Q: What does r2SCAN molecular dynamics give for the recoil ejection of GaF from the surface of a-InGaZnO4 with OH (reconstructed), OH → F at 6.9 nm⁻² (kick along the outward normal to the group GaF as a whole with ligands that it shared with its neighbours, which has 3 Ga-O, 1 Ga-F and 1 F-In bonds to the surface and whose Ga lies 1.70 Å below the highest atom, 1.16 nm² cell at 0 K) (remark: not checked against measurements; a learned potential made the glass)?
A: The estimated final outward KE of escaped GaFO following a recoil of 14.17 eV is 0.26 eV and the estimated final outward KE of escaped GaFO following a recoil of 16.79 eV is 4.19 eV.